Computed values

Y$_{6}$Ni$_{2}$Cu (space group Immm) was studied in PBEsol, where its mean atomic volume equals 23.2 Å³/atom.
Within r²SCAN, a (100)-oriented surface of Mg$_{15}$SnTe$_{8}$S$_{8}$ (space group C2) is found to have a surface formation energy of 0.64 J/m^2.
The (11-20) surface of Ca3TeO6 (space group R-3) was studied in HSE06, as a correction to r2SCAN+rVV10 (remark: from the mean of two faces 0.8 eV apart; about 1.5 eV less on a face of like energy), where its ionisation energy calculated with HSE06 equals 6.37 eV and its EA (HSE06) equals 1.30 eV.
Within r²SCAN, MnIr$_{3}$Al$_{4}$ (space group Pmmm) is found to have a root mean square Fermi velocity of 5.38 10⁵ m/s, an ω$_{p}$,a of 5.13 eV, an intraband plasma frequency for b-axis polarisation of 4.24 eV and a plasma energy along the c direction of 3.30 eV.
A neutral missing Al atom in Hf$_{6}$Rh$_{7}$Al$_{16}$ (space group Fm$\bar{3}$m) (Al-rich) was studied in r²SCAN, where its E$_{form}$ equals 2.51 eV.
Within HSE06, Rb$_{2}$TiTeO$_{6}$ (space group R3) is found to have a formation energy per atom of -1.93 eV atom⁻¹.
Within r2SCANh, HfTi7O16 (space group P1) is found to have a theoretical E$_{g}$^dir of 3.73 eV, a bandgap calculated with spin–orbit coupling (SOC) of 3.73 eV, a D$_{calc}$ of 4.88 g/cm3 and a decomposition energy ΔE$_{d}$ (compound minus competing phases) of 19 meV atom⁻¹.
The Cu interstitial in Mg$_{2}$SnGeN$_{4}$ (space group Pmn2$_{1}$) was studied in a hydrogen-like model (on r2SCAN's band mass) (remark: a hydrogen-like estimate), where its donor energy level below the bottom of the conduction band equals 0.03 eV.
LaCoN$_{3}$ (space group C2/m) was studied in r2SCAN+rVV10, where its electron density-of-states effective mass equals 5.00 m0, its density of states effective mass of holes m$_{dh}$ equals 9.23 m0, its minimum energy separation to the next conduction band for states near the CBM equals 0.07 eV, its electron effective mass in the lightest direction equals 1.62 m0, its maximum directional electron effective mass equals 2.73 m0 and its energy separation between the CBM and the opposite-spin conduction band edge equals 0.00 eV.
Within r2SCAN+rVV10, Y5AuTe4 (space group I4/m) is found to have a D$_{calc}$ of 6.70 g/cm3, a decomposition energy ΔE$_{d}$ (compound minus competing phases) of 21 meV atom⁻¹, a crystal binding energy relative to isolated atoms of 5.01 eV atom⁻¹ and a DOS at the Fermi level of 0.28 per eV per atom.
Within PBEsol, the (221) surface of Ti6ZnSb (space group Pm-3) is found to have an E$_{vac}$ − E$_{F}$ of 3.81 eV.
Within the study of a defect (r2SCAN, against HSE06's band edges), a missing Ta atom in alumotantite (aluminum tantalate) is found to have a defect formation energy (DFE) with E$_{F}$ at the center of the band gap, under defect-favoring growth conditions of 6.94 eV and a defect formation energy E$_{f}$ (most stable site, E$_{F}$ at mid-gap, growth conditions favoring the defect) of 6.94 eV.
KGaTe$_{2}$ (space group Fdd2) was studied in r2SCAN+rVV10, where its theoretical band-gap energy equals 1.91 eV.
Ta$_{7}$Ru$_{6}$B$_{8}$ (space group P6/m) was studied in r2SCAN+rVV10, where its elastic shear modulus equals 173 GPa and its E-modulus equals 439 GPa.
Within HSE06+MBD-FI (on r2SCAN+D4's structures), Ta$_{2}$Mo$_{2}$O$_{11}$ (space group R$\bar{3}$m) (scheme: MBD-FI, parts: layers) is found to have a HSE06+MBD-FI exfoliation energy of 28.12 meV/Å^2.
A (001)-oriented surface of HfZr$_{4}$O (space group C2/c) was studied in r²SCAN, where its surface formation energy equals 2.07 J/m^2.
Within r2SCANh, In$_{8}$Al$_{24}$SbP$_{31}$ (space group R3m) is found to have a formation energy per atom of -0.65 eV atom⁻¹.
Within r²SCAN, the (110) surface of Ce3SiI3 (space group I4132) is found to have a r²SCAN adsorption energy E$_{ads}$ of molecularly adsorbed H$_{2}$ of -0.20 eV.
Within r2SCAN+rVV10, the (001) surface of HgCdAsI (space group Pmma) is found to have an E$_{vac}$ − E$_{VBM}$ of 5.63 eV.
YSb3Se6 (space group P21/m) was studied in DD-RSH-CAM with spin-orbit coupling, where its theoretical band-gap energy equals 0.97 eV.
Within r²SCAN, Ba4Y2O7 (space group P21/c) is found to have an elastic shear modulus of 25 GPa and an E-modulus of 68 GPa.
Within HSE06, luzonite-type InGa$_{3}$N$_{4}$ is found to have a mean atomic volume of 12.3 Å³/atom.
The (01-12) surface of YZr2N3 (space group P-3m1) was studied in the study of a molecule's splitting in DFT (r2SCAN, on a path from the gas that only a learned potential relaxed) (remark: on (01−12)), where its r²SCAN barrier height E$_{b}$ for dissociative chemisorption of gaseous H$_{2}$O equals 0.00 eV.
mercury(II) iodide nitrate (space group Pnma) was studied in r2SCAN+D4, where its mean atomic volume equals 20.5 Å³/atom.
Pd$_{3}$Te$_{2}$ (space group Cmcm) (reactions: hydrogen, pH: 0) was studied in RPBE, where its DFT-RPBE U$_{L}$(H₂) equals -0.24 V and its ΔG_H* (RPBE) equals 0.24 eV.
MgZn$_{4}$Te$_{5}$ (space group I$\bar{4}$) was studied in DD-RSH-CAM, where its bandgap calculated with the DD-RSH-CAM functional equals 2.88 eV.
Within r²SCAN, NaMg6GaO8 (space group P4/mmm) is found to have a D$_{calc}$ of 3.99 g/cm3, a decomposition energy ΔE$_{d}$ (compound minus competing phases) of 85 meV atom⁻¹ and a crystal binding energy relative to isolated atoms of 4.97 eV atom⁻¹.
Within r²SCAN, Rb$_{3}$(O$_{2}$)$_{2}$F (space group Immm) (remark: the magnetic order is undecided) is found to have a highest magnetic moment on any atom of 0.34 μB, a magnetization of 0.14 T and an energetic preference for ferromagnetism over the lowest-lying alternative ordering of 0.0 meV per magnetic atom.
V$_{3}$BO$_{6}$ (space group Pnma) (element: V) was studied in PBEsol+U+V, where its mean U_LR equals 6.07 eV, its average intersite interaction V with the ligands from linear-response theory equals 1.01 eV and its fraction of d character at the top of the valence band in PBEsol+U+V equals 49 %.
In$_{9}$SnTe$_{6}$ (space group I4/m) was studied in r2SCAN+rVV10, where its compression modulus equals 28 GPa.
orthorhombic lanthanum indate (space group Pnma) was studied in PBEsol, where its magnetization M equals 0.00 μB per atom.
TlSb (space group C2/m) was studied in rev-vdW-DF2, where its magnetization M equals 0.00 μB per atom.